Formula & Space group & Case & Functional & Remark & Result \\
\hline
amorphous InGaZnO4 (cooled at 3 K/ps) & - & O atom (of those within 4 Å) whose 1s level changes most at interstitial H (charge -1) & r2SCAN & such values missed their lab check; a learned potential made the glass; most sites include a lasting rearrangement of the glass; most sites probably have a lower form & mean magnitude of the ¹⁷O quadrupolar coupling constant C_Q over the 4 sites coordinated by 1 In and 2 Ga 5.05 MHz; size of the quadrupole coupling C_Q of ¹⁷O (mean over the 3 sites where it's bonded to 1 In, 1 Ga and 1 Zn) 4.61 MHz; size of the quadrupole coupling C_Q of ¹⁷O (mean over the 3 sites where it's bonded to 1 In, 1 Ga and 2 Zn) 3.06 MHz \\
bare Ru(0001) slab & - & tricarbonyl(2,3-dimethylbutadiene)ruthenium adsorbed on a full inhibitor layer of bis(dimethylamino)dimethylsilane (bound by SiMe2(NMe2)2 → SiC6H17N2* + ½ H2; 1.9 per nm²), 1.57 nm² supercell & transition-state theory on optB88-vdW//r²SCAN+rVV10 & not checked against measurements; with estimated vibrations & log10 of the molecular desorption rate constant in s⁻¹ at 150 °C 11.5; log10 of the molecular desorption rate constant in s⁻¹ at 250 °C 12.9 \\
homogeneous gas-phase ligand-transfer reaction [Ni(allyl)(Cp)] + BH$_3$ → [NiH(Cp)] + BH$_2$CH$_2$CHCH$_2$ & - & - & collision-limit rate theory on ωB97M-V//ωB97X-D3(BJ) & not checked against measurements; no saddle was found, and the real rate may be far lower; needs a change of spin, so may be far slower & log10 of an upper bound on the reaction probability per collision (100 °C, triplet path, high-pressure limit) -7.2; log10 of an upper bound on the reaction probability per collision (200 °C, triplet path, high-pressure limit) -5.0; log10 of an upper bound on the reaction probability per collision (300 °C, triplet path, high-pressure limit) -3.6; log10 of an upper bound on the reaction probability per collision (400 °C, triplet path, high-pressure limit) -2.7 \\
(0001)-oriented crystalline SiO$_2$ (α-quartz) with 9.7 geminal surface hydroxyls per nm² & - & surface O atom (bonded to H and Si, and to Al of the adsorbate; donating an H bond to O; 0.1 Å above the adsorbate-free surface's top heavy atom) beside intact adsorbed AlCl3, surface coverage 0.70 nm⁻² & r²SCAN+rVV10 & - & O–H bond length 1.01 Å; O–Si bond length 1.69 Å; surface–adsorbate O–Al bond length 1.86 Å; H···O distance of the donated hydrogen bond 1.71 Å \\
hydroxylated m-ZrO$_2$($\bar{1}$11), bridging OH coverage 4.5 nm⁻² & - & tricarbonyl(trimethylenemethane)ruthenium adsorbed on a full inhibitor layer of aniline (bound by aniline + OH* → C6H6N* + H2O; 2.3 per nm²), less one molecule per cell,, 1.33 nm² supercell & transition-state theory on optB88-vdW//r²SCAN+rVV10 & not checked against measurements; with estimated vibrations & Arrhenius activation energy of molecular desorption at 250 °C 1.07 eV; log10 of the molecular desorption rate constant in s⁻¹ at 150 °C 4.2; log10 of the molecular desorption rate constant in s⁻¹ at 250 °C 6.6; log10 of the molecular desorption rate constant in s⁻¹ at 350 °C 8.3 \\
SiMe2(NMe2)2 adsorbed on fluorinated β-Ga2O3(010), with 2.9 terminal F and 8.7 bridging F per nm² & - & intact molecule, surface coverage 0.73 nm^-2 & r²SCAN+rVV10 & not checked against measurements; the surface is metastable, as it has a lower form & E$_{slab}$+ads − E$_{slab}$ − E$_{ads}$,free -2.47 eV \\
alpha-alumina & - & N$_\text{O}$-H$_\text{i}$, charge +1, spin 1/2, about C1 symmetry, nucleus: Al with 5 O at 1.83 to 1.94 Å, 1 N at 1.93 Å and 1 H at 2.06 Å, 1.93 Å from the atom with the most spin & PBEsol on HSE06 geometries & the isotropic part lacks core polarization & a$_{iso}$(²⁷Al) -15.6 MHz; ²⁷Al dipolar hyperfine coupling b (A$_∥$ = a$_{iso}$ + 2b) 1.32 MHz \\
substrate-free 1L 2H-MoS$_2$ containing an intralayer S interstitial & - & - & rev-vdW-DF2 & the same atoms are lower as another defect; not checked against measurements & neutral formation energy referenced to α-S 6.03 eV; formation energy in charge state 0 with the chemical potentials at the Mo-rich limit 7.37 eV; formation energy in charge state 0 with the chemical potentials at the S-rich limit 6.03 eV \\
the reaction H2* → 2 H* on Mo(110) precovered with 1.7 (CH3)3CN per nm² & - & 1.75 nm² cell & rev-vdW-DF2 & - & H–H distance at the transition state (breaking bond) 1.07 Å; transition-state imaginary-mode wavenumber with immobile slab atoms, sign dropped 824 cm-1; net charge on the adsorbate at the saddle point (Bader partitioning) -0.34 e \\
Sr2Cu2O5 & Pbam & r2SCAN structure, axes c < a < b & r²SCAN + Boltzmann transport with a constant mean free path & this method missed its lab check; it has a gap, or nearly one, in some functional, so may be no metal; the mean Hall coefficient's sign depends on the scattering that is assumed; the bands' parts of the mean Hall coefficient nearly cancel, so unequal scattering could change even its sign; so anisotropic that a polycrystal's value can lie far from the mean & ordinary R$_H$ at 295 K (H ∥ a, low-field limit, negative if electron-like) -10.7 ×10⁻¹⁰ m³/C; 295 K ordinary Hall coeff. (low field, B along b, − for electrons, + for holes) -5.63 ×10⁻¹⁰ m³/C; normal Hall coefficient at 295 K in a weak magnetic field parallel to c (negative for n-type conduction) 48.0 ×10⁻¹⁰ m³/C; ordinary Hall coefficient R$_0$ in the weak-field limit at 295 K, averaged over directions (negative for electron-like carriers) 10.6 ×10⁻¹⁰ m³/C \\
fluorinated m-HfO$_2$($\bar{1}$11) (18.3 F/nm²) & - & one impact of a neutral 5 eV H atom, incident along the normal, aimed at a point 0.1 Å from the highest Hf atom, on a line that passes 0.54 Å from F 1.8 Å above the top and 0.10 Å from Hf at the top, slab at 0 K, depths below the host's highest atom, negative above it & r²SCAN molecular dynamics & the total energy wasn't well conserved; one trajectory, not a mean & potential energy change at 0.3 fs -0.01 eV; potential energy change at 2.3 fs 0.03 eV; potential energy change at 4.4 fs 0.38 eV; potential energy change at 6.6 fs 1.39 eV; potential energy change at 8.4 fs 2.81 eV; potential energy change at 9.3 fs 2.17 eV \\
magnesium-doped wurtzite ZnO (75% of cation sites) & - & zero pressure, one Mg$_{36}$Zn$_{12}$O$_{48}$ SQS & LDA & not checked against measurements & c-axis longitudinal acoustic velocity with piezoelectric stiffening 7.42 km s⁻¹ \\